Computed values

[r2SCAN+rVV10] freestanding ZrO2 membrane with (101) faces and 5 cation layers, derived from the tetragonal P42/nmc polymorph, indexing cell 3.6 Å × 3.6 Å × 5.2 Å, HF uptake of 4 per 45 Å² per side (remark: not checked against measurements): mean cation–fluorine bond length for 1-fold coordinated surface fluorine = 2.00 Å, average Bader charge of surface F bonded to 1 cation = -0.74 e, average bond length d_avg of surface F coordinated to 2 metal atoms = 2.23 Å, mean QTAIM charge of surface F with 2 nearest-neighbour cations = -0.79 e, average bond length d_avg of surface O coordinated to 3 metal atoms = 2.08 Å, mean QTAIM charge of surface O with 3 nearest-neighbour cations = -1.29 e
[r2SCAN+rVV10] unsupported (111) nanosheet comprising 3 cationic layers of orthorhombic Pca21-Hf0.5Zr0.5O2, polarized along c, alternating planes of hafnium and zirconium, 4 oxygen per 45 Å² of each face exchanged for 2 fluorine apiece (remark: not checked against measurements; it may have no barrier to the lower form; only metastable): mean bond length of F bound to 1 cation (at the polarization's positive face) = 1.89 Å, mean Bader charge of F bound to 1 cation (at the polarization's positive face) = -0.66 e, mean M–(μ_2-F) bond distance on the face with positive bound charge = 2.14 Å, average q_Bader of F bound to 2 cations (P+ face) = -0.72 e, mean M–(μ_3-F) bond distance on the face with positive bound charge = 2.25 Å, average q_Bader of F bound to 3 cations (P+ face) = -0.78 e
[r2SCAN+rVV10] free-standing (111) slab of nonpolar orthorhombic (Pbcn) HfO2 with 5 cation layers, indexing cell 4.9 Å × 5.7 Å × 5.2 Å, HF uptake of 1 per 48 Å² per side (remark: not checked against measurements): mean cation–fluorine bond length for 1-fold coordinated surface fluorine = 1.95 Å, average Bader charge of surface F bonded to 1 cation = -0.73 e, average bond length d_avg of surface O coordinated to 2 metal atoms = 1.97 Å, mean QTAIM charge of surface O with 2 nearest-neighbour cations = -1.25 e, average bond length d_avg of surface O coordinated to 3 metal atoms = 2.11 Å, mean QTAIM charge of surface O with 3 nearest-neighbour cations = -1.34 e